Simulation summary

Interstitial chromium in YAG (yttrium aluminum garnet) (Ia-3d) was studied in r2SCAN with HSE06 band edges (remark: a lower state may be missing; a further charge may be stable), where its lower end of the stable charge-state range equals 0.00 e.

Within r2SCAN+rVV10 with HSE06 band edges, boron at the selenium position in arsenic(III) selenide (C2/m) (Wyckoff letter i, multiplicity 4, bonded to 3 As, mean bond length 2.64 Å) (remark: a lower state may be missing; a further charge may be stable; this method missed its lab check) is found to have a lower end of the stable charge-state range of -3 e.

Within DD-RSH-CAM, barium at the aluminum position in Ga3AlP4 (P-43m) (ordered phase of the alloy) (remark: a further charge may be stable; this method missed its lab check) is found to have a lower end of the stable charge-state range of -1 e.

Interstitial Mn in B4C (Cm) was studied in DD-RSH-CAM (remark: a lower state may be missing; a charge may not be stable; this method missed its lab check), where its lower end of the stable charge-state range equals -2 e.